r2SCAN gives CaH(NH2) (P21/c) a D_calc of 1.58 g/cm^3, an energy above the lowest-energy combination of other phases of 34 meV atom⁻¹ and a cohesion energy of 3.42 eV per atom.

r2SCAN+U predicts that Ba2Fe4Cr2O11 (R32) has a V/N of 14.2 A^3/atom.

HSE06 predicts that LiYTeSe (R3m) has a magnetization M of 0.00 μB/atom.

r2SCAN gives Ba2NiTcO6 (P63mc) a largest local moment of 1.59 Bohr magnetons, a μ_0M_s of 0.26 T and an energy change from FM to the most stable non-FM ordering of 6 meV per magnetic atom.

r2SCAN+rVV10 gives PtSi2O6 (P-1) a shear modulus of elasticity of 26.9 GPa and an E-modulus of 72.6 GPa.

r2SCAN+U with independent particles and HSE06's gap, where absorption reaches 1 per μm gives ferroferric oxide (I41/amd) (gap: HSE06, wavelength: 589, thickness: 500) (remark: by direct transitions alone, 1.88 eV above the indirect gap) a photon energy at which the absorption coefficient reaches 1 μm⁻¹ of 2.53 eV.

r2SCAN+U predicts that vanadium dioxide (Pmn21) has a largest local moment of 0.82 Bohr magnetons.

r2SCAN+rVV10 predicts that LiAu3S2 (R-3m) has a magnetization M of 0.00 μB/atom.

r2SCAN predicts that NaMn2SnS6 (C2/m) has an E_form of -0.82 eV per atom.

r2SCAN predicts that Er2Rh5Zn3 (R-3m) (remark: 4f moments left out) has a magnetization M of 0.00 μB/atom.

r2SCAN+rVV10 predicts that U3TaSb5 (P63/mcm) has an E_form of -0.53 eV per atom.

PBEsol+DMFT at 600 K, paramagnetic gives Ba2CrRuO6 (P63mc) (double counting: following, kelvin: 600) a gap in the paramagnetic DMFT spectral function of 1.0 eV, a maximum single-axis long-lived local moment of the paramagnetic phase from DMFT of 2.8 Bohr magnetons and a max. local √⟨m_z²⟩ (DMFT) of 3.00 Bohr magnetons.

PBEsol predicts that Sc4CoC2O (P63/mmc) (remark: the magnetic order is undecided) has a magnetization M of 0.00 μB/atom.

In experiments on V2O5 (Pmmn), the cohesive energy is 5.56 eV per atom. In experiments on V2O5 (orthorhombic, Pmmn), the density is 3.35 g/cm³ (theoretical density). r2SCAN+rVV10 gives vanadium(V) oxide (Fdd2) a D_calc of 2.70 g/cm^3 and a cohesion energy of 5.87 eV per atom.

DD-r2SCANH with spin-orbit coupling gives BaHg2F6 (P-6) an offset of the lowest direct gap above the band gap computed with DD-r²SCANH of 0.17 eV.

r2SCAN predicts that Lu2HfO4S (Cmc21) has a magnetization M of 0.00 μB/atom.

r2SCAN gives CsRbPd2F6 (Fm-3m) a D_calc of 5.55 g/cm^3 and a cohesion energy of 3.63 eV per atom.

PBE gives Rb6Cu2F9 (Cm) a magnetization M of 0.06 μB/atom.

r2SCAN+rVV10 gives Ca2Y2S5 (P4/m) (remark: the crystal is unstable) a decomposition energy for release of solid S of 1.13 eV per S atom.

r2SCAN gives Mn(CN)2 (P42nm) a max. AM spin splitting of 0.04 eV and an altermagnetic (AM) stabilisation energy ΔE = min(E_non-AM) − min(EAM) of 0.2 meV per magnetic atom.

r2SCAN predicts that ScSiB (Imma) has an E_form of -0.61 eV per atom.

r2SCAN+U gives KMn3O6 (Cmcm) a D_calc of 3.52 g/cm^3 and an energy above the lowest-energy combination of other phases of 4 meV atom⁻¹.

r2SCAN gives Nb5Ir13Pd2 (I4/mmm) a D_calc of 17.69 g/cm^3, an energy above the lowest-energy combination of other phases of 36 meV atom⁻¹, a cohesion energy of 7.26 eV per atom and a density of states at the Fermi level of 0.48 per eV per atom.

r2SCAN+U predicts that NiFe2TcO6 (R3) has a magnetization M of 0.10 μB/atom.